DFT results

At the one-shot HSE06 on r2SCAN+rVV10 orbitals and geometries level, a vacuum-separated ZrO₂ (110) slab containing 8 cation layers and constructed from the monoclinic structure (space group P21/c) (NH₃ adsorbed on both faces, 3 per 39 Å² on each) (remark: not checked against measurements; some molecules are loosely bound and turn easily; sensitive to the arrangement of H) shows an ionization energy shift with respect to the bare film (referenced to the bulk band edge, average of both faces) of -0.53 eV.

According to one-shot HSE06 on r2SCAN+rVV10 orbitals and geometries, a free-standing (101) film of 5 cation layers cut from tetragonal (P42/nmc) Hf0.5Zr0.5O2 (indexed on a 3.6 × 3.6 × 5.2 Å cell, Hf and Zr in alternate planes, with 5 H2O taken up on each face per 45 Å² cell) (remark: not checked against measurements; some molecules are loosely bound and turn easily; sensitive to the arrangement of H) has an ionization energy shift with respect to the bare film (referenced to the bulk band edge, average of both faces) of -1.82 eV.

At the one-shot HSE06 on r2SCAN+rVV10 orbitals and geometries level, a free-standing (111) film of 2 cation layers cut from polar orthorhombic (Pca21) HfO2 (polar axis c, with 1 × (OH⁻ added on the positive face and H⁺ added on the negative face) per 45 Å² cell) (remark: not checked against measurements; sensitive to the arrangement of H) shows an ionization energy shift with respect to the bare film (referenced to the bulk band edge, average of both faces) of -0.38 eV.